DFT results

PBEsol on HSE06 geometries gives the complex formed by a Ba atom occupying a Hf lattice site and an interstitial F atom in monoclinic HfO2 (charge 0, spin 1/2, about C1 symmetry, nucleus: Ba with 1 F at 2.40 Å and 7 O at 2.41 to 2.70 Å, part of the defect, 2.43 Å from the atom with the most spin) (remark: a lower, rearranged state exists; the isotropic part lacks core polarization) an isotropic ¹³⁷Ba hyperfine coupling a of 56.4 MHz and an axial ¹³⁷Ba hyperfine coupling b (A∥ = a + 2b) of 63.4 MHz.